First-principles data

| crystal | space group | functional | colour parameter L* | CIELAB a* | b* coordinate in CIELAB colour space | chroma in the CIE L*a*b* colour space |
|---|---|---|---|---|---|---|
| orthorhombic YPd5Si2 | Immm | DFT-r2SCAN | 82 | -1 | 7 | 7 |
| orthorhombic CaGa2Al | Cmcm | DFT-r2SCAN | 82 | -1 | -5 | 6 |
| ScTaFeRu | P4mm | DFT-r2SCAN | 77 | 0.00 | -2 | 2 |
| orthorhombic Mg3IrPd2 | Cmmm | DFT-r2SCAN | 82 | 1 | 5 | 5 |
| Sr3Pd2Ag2Ge4 | Immm | DFT-r2SCAN | 74 | -3 | 5 | 6 |
| Li8Zn2Ge3 | R-3c | DFT-r2SCAN | 75 | -5 | -3 | 6 |
| hexagonal Sr2Ag2BiSb | P-6m2 | r2SCAN+rVV10 | 78 | -6 | -2 | 6 |
| Y2FePdC | P4/mmm | DFT-r2SCAN | 75 | -2 | 7 | 7 |
| cubic La6Bi2ON | Fm-3m | r2SCAN+rVV10 | 64 | 17 | -2 | 17 |
| YIr3B2 | P6/mmm | DFT-r2SCAN | 80 | -2 | 10 | 10 |
| monoclinic La2NiAuZn | P21/m | DFT-r2SCAN | 80 | -2 | 5 | 5 |
| tetragonal HfFeRh4Zn2 | P4/mmm | DFT-r2SCAN | 78 | 2 | -2 | 3 |
| orthorhombic Ba3Cu2Al9 | Immm | DFT-r2SCAN | 81 | -1 | -2 | 2 |
| orthorhombic CaPt2AuO6 | Cmmm | DFT-r2SCAN | 58 | 0.00 | -5 | 5 |
| hexagonal ScNbSnC | P63mc | DFT-r2SCAN | 77 | -2 | 4 | 5 |
| hexagonal Hf5Si4 | P63/mcm | DFT-r2SCAN | 77 | 0.00 | 2 | 2 |
| Ti3Rh2Ga3 | P-62m | DFT-r2SCAN | 79 | 3 | 2 | 4 |
| hexagonal La2Au6Ge3 | P-62m | DFT-r2SCAN | 76 | 1 | 4 | 4 |
| cubic BaAg4In | F-43m | DFT-r2SCAN | 87 | -5 | 6 | 8 |
| orthorhombic La6RhAg5 | Cmmm | DFT-r2SCAN | 77 | -9 | 3 | 9 |
| monoclinic Sr3Pt2Bi4 | C2/m | r2SCAN+rVV10 | 73 | 1 | 4 | 4 |
| Y4NiS3 | P2/c | DFT-r2SCAN | 64 | 0.00 | 7 | 7 |
| tetragonal TiRh4 | I4/m | DFT-r2SCAN | 88 | 1 | -1 | 1 |
| In4GaBi | Immm | DFT-r2SCAN | 92 | 0.00 | -1 | 1 |
| tetragonal MoRh6Pd | P4/mmm | DFT-r2SCAN | 89 | 0.00 | 1 | 1 |
| Na | Im-3m | DFT-r2SCAN | 98 | 0.00 | 1 | 1 |
| hexagonal YPd2Zn | P63/mmc | DFT-r2SCAN | 74 | 7 | 4 | 9 |
| Cu3TiTe3Se | R3m | r2SCAN+rVV10 | 68 | -5 | 7 | 9 |
| Zr3Pd2In | P4/mmm | DFT-r2SCAN | 76 | 2 | 13 | 13 |
| YMgPt2Ga2 | P-3m1 | DFT-r2SCAN | 77 | 4 | 18 | 19 |
| tetragonal LiRuAs | P4/nmm | DFT-r2SCAN | 76 | -5 | 1 | 5 |
| monoclinic Mg8Ni2Pt | C2/m | DFT-r2SCAN | 86 | -3 | -1 | 3 |